| Crystal | Symmetry | Theory | Result |
|---|---|---|---|
| monoclinic Rb2Mo3O10 | #15 | r2SCAN | calculated least direct gap 3.85 eV |
| cubic PdGaSn | #216 | r2SCAN | volume 19.9 Å³/atom |
| monoclinic ThPuBr5 | #11 | HSE06 | calculated band gap 0.00 eV |
| tetragonal V2AlSb3 | #115 | r2SCAN | largest spin moment within a sphere 0.48 μB; mean spin splitting in the top 1 eV of filled states 0.088 eV; mean spin splitting in the bottom 1 eV of empty states 0.076 eV; best other order less best altermagnet 2.5 meV per magnetic atom |
| Ca2Ni4InSi3 | P-4m2 | r2SCAN | states at the Fermi level per eV per atom of its element (Ca 3d) 0.43; states at the Fermi level per eV per atom of its element (Ni 3d) 0.59; states at the Fermi level per eV per atom of its element (In 5s) 0.048; states at the Fermi level per eV per atom of its element (In 5p) 0.46; states at the Fermi level per eV per atom of its element (Si 3p) 0.49 |
| tetragonal Ru3RhAl4 | #123 | r2SCAN | field gradient Vzz (Rh) -2.11 ×10²¹ V/m²; field gradient's asymmetry (Rh) 0.00 |
| ScPd6Ga2 | C2/m | r2SCAN | mean interband ε2 from 800 to 2500 nm 33 |
| Na2LiTlCl6 | R3 | r2SCAN+rVV10 | mean Bader charge (Na) 0.88 e; mean Bader charge (Li) 0.91 e; mean Bader charge (Tl) 1.39 e; mean Bader charge (Cl) -0.68 e |
| cubic Sr3Pd4Zn4 | #217 | r2SCAN | permittivity at 633 nm (ε1) -6.5; permittivity at 633 nm (ε2) 9.2 |
| TiCrB | C2/m | r2SCAN | plasma frequency 3.74 eV; rms Fermi velocity 3.17 ×10⁵ m/s; resistivity times mean free path 12.2 ×10⁻¹⁶ Ω m²; lowest plasma frequency 3.43 eV; highest plasma frequency 4.17 eV; resistivity times mean free path along best axis 9.89 ×10⁻¹⁶ Ω m² |
| monoclinic V5W5Mo2 | #12 | r2SCAN | electrons per atom (filled shells, V 3d) 3.9; band centre from the Fermi level (filled shells, V 3d) -1.55 eV; electrons per atom (filled shells, W 5d) 5.0; band centre from the Fermi level (filled shells, W 5d) -2.48 eV; electrons per atom (filled shells, Mo 4d) 5.3; band centre from the Fermi level (filled shells, Mo 4d) -2.40 eV |
| trigonal ScAl2Si2 | #164 | r2SCAN | elastic constant (C11) 149 GPa; elastic constant (C12) 66.1 GPa; elastic constant (C13) 54.3 GPa; elastic constant (C33) 138 GPa; elastic constant (C44) 58.3 GPa; elastic constant (C14) 13.0 GPa |